{"compound": "α-cristobalite SiO2(101) with 4.9 single silanols per nm²", "system": "reaction O-MoCl4* + BEt3 → O-MoEtCl3* + BEt2Cl (ligand swap with a co-reactant; following O-H* + MoCl5 → O-MoCl4* + HCl; the grafted Mo is bonded to one O of the surface), 1.63 nm² cell", "method": "r2SCAN+rVV10", "product-state bond length of the newly formed Mo–C bond [Å]": 2.12}